Simulation summary

Formula  Space group  Theory  B_0 [GPa]
Y4AsBi2Sb  Cmmm  PET-MAD-S 1.6 (machine-learned potential)  59
TiTa3C2P2  P3m1  HSE06  248
Nb3TaMo4  P4/mmm  PBEsol  236
La2RhCuC  P4/mmm  HSE06  94
Y3Pd2Zn  P4/mmm  PBEsol  87
Ti2Nb2N3  I4/mmm  PBEsol  276
In3GaAl2Sb6  Pmm2  r²SCAN  49
V4WC4  I4/m  PBEsol  287
CsNiH  Cmcm  PBEsol  21
GaAlBSb3  Imm2  MACE-MPA-0 (machine-learned potential)  61
Ca2HgSi  Fm-3m  HSE06  43
CaYIr2Ga  Imm2  HSE06  115
Ag2HgBr2I2  P1  PBEsol  14
ZrTa3Zn2  Fmm2  PBEsol  171
LaZr3N4  Pm-3m  PBEsol  221
Zn6S3Se2Te  P-4m2  PET-OMat-S (machine-learned potential)  59